| compound | symmetry | theory | E_form [eV/atom] |
|---|---|---|---|
| monoclinic Co₂SbAsSe₂ | P2₁, monoclinic | PBEsol | -0.39 |